hexagonal BaCdOPo (space group P6₃mc) by PBEsol => K_0 40 GPa
monoclinic BiSbNb₂O₈ (space group Cm) by HISS => K_0 85 GPa
orthorhombic Au₂SiSe₃ (space group Cmc2₁) by rVV10 (remark: doubtful: it relaxed to a cell whose proportions differ from the given one's by over 8%) => K_0 24 GPa
orthorhombic Zr₂TiPt₃GeSi₂ (space group Imm2) by PBEsol => K_0 167 GPa
SrIrAs (space group P63/mmc) by PET-OMat-S (machine-learned potential) => K_0 80 GPa
rhombohedral BaSrAuGa intermetallic (space group R3m) by PET-MAD-S 1.6 (machine-learned potential) => K_0 14 GPa
YScIn2N4 (space group R-3m) by PBEsol => K_0 184 GPa
orthorhombic Nb₃WSn₂ intermetallic (space group Amm2) by PET-OMat-S (machine-learned potential) => K_0 155 GPa
LaCu2GaGe (space group I4mm) by PET-OMAD-S (machine-learned potential) => K_0 90 GPa
cubic ZnGa₇ intermetallic (space group Fm-3m) by PBEsol => K_0 63 GPa
orthorhombic Ta₃NbW₂Cu₂ intermetallic (space group Pmm2) by PET-OMat-S (machine-learned potential) => K_0 197 GPa
monoclinic Cs₂Cd₂OSe₂ (space group C2/m) by PBEsol => K_0 25 GPa